1. Ta2NbSi in I-4: DFT-r2SCAN root-mean-square Fermi velocity 1.82 10⁵ m/s
2. PbTa2S4 in R-3m: DFT-r2SCAN root-mean-square Fermi velocity 4.69 10⁵ m/s, mean plasma frequency within the layers in r2SCAN 4.79 eV
3. tetragonal BaPd2Bi2 in P4/nmm, #129: DFT-r2SCAN root-mean-square Fermi velocity 4.93 10⁵ m/s, ratio of the middle to the lowest plasma frequency 2.6
4. tetragonal Mo2MnB2 in P4/mbm, #127: DFT-r2SCAN root-mean-square Fermi velocity 3.63 10⁵ m/s